Computed values

Task: estimate the rev-vdW-DF2 result for cyclo[C(CH2CH3)(O)CHCCHCH]* → cyclo[C(CH2CH3)(O)CHCCCH]* + H* on Ir(100) (remark: not checked against measurements).
Answer: reaction energy (each species adsorbed separately) -0.08 eV

Task: estimate the r2SCAN+rVV10//rev-vdW-DF2 result for CH2OH(a) → HCHO(a) + H(a) on RuAl(110)-Al/Ru (remark: not checked against measurements; the slab's lower magnetic state isn't used).
Answer: reaction energy (each species adsorbed separately) -1.06 eV

Q: What does optB88-vdW//rev-vdW-DF2 give for the step in which adsorbed AlH(CH3)2 and adsorbed NiCl2 react to give adsorbed AlH(CH3)2Cl and adsorbed NiCl on Al-terminated Ni2Al3(10-11) (remark: this method puts whole depositions too far uphill)?
A: The reaction energy (each species adsorbed separately) is -0.11 eV.

Q: What does RPBE//rev-vdW-DF2 give for CH3CCHC(CH3)O* → CH3CCHCCH3* + O* on Al/Cu-terminated θ-CuAl2(101) (remark: not checked against measurements; the surface itself rearranges)?
A: The reaction energy (each species adsorbed separately) is -1.07 eV.

Task: estimate the rev-vdW-DF2 result for O abstraction from HCHO* to give CH2* and O* on Ru(0001) bearing 1.3 PhEt per nm² (1.59 nm² cell, PhEt: ethylbenzene) (remark: not checked against measurements).
Answer: reaction energy (each species adsorbed separately) -1.05 eV

Task: estimate the RPBE//rev-vdW-DF2 result for the reaction POF3* → PF2O* + F* on Pt(111) (remark: not checked against measurements).
Answer: reaction energy (each species adsorbed separately) 0.58 eV

Q: What does rev-vdW-DF2 give for the reaction CHCHCCHC* → CHCHCCH* + C* on Mo/Si-terminated tetragonal MoSi2(110) (remark: not checked against measurements)?
A: The reaction energy (each species adsorbed separately) is -0.05 eV.

Q: What does optB88-vdW//rev-vdW-DF2 give for NH2 dissociation to NH + H on Rh(211) with 9.4 preadsorbed NH per nm² (lateral cell area: 1.07 nm²) (remark: not checked against measurements)?
A: The reaction energy (each species adsorbed separately) is 0.90 eV.

Task: estimate the RPBE//rev-vdW-DF2 result for the reaction Me-amd* → CH3CNCH3* + CH3N* on Al-terminated NiAl(100) (Me-amd: N,N'-dimethylacetamidinate) (remark: not checked against measurements).
Answer: reaction energy (each species adsorbed separately) -0.44 eV

Task: estimate the rev-vdW-DF2//r2SCAN+rVV10 result for the etch step (*Si)(*SiF)SiF2 + Br(g) → (*Si)SiBrF2 + *SiF• (Br• breaking the Si-Si chain bond; once the site has reacted with 1 F2) on Si(110) whose top-layer Si atoms each carry one F (A = 1.25 nm² per surface cell) (remark: not checked against measurements; without the halogen atom's spin-orbit coupling).
Answer: reaction energy (from the separated reactants to the product) -1.11 eV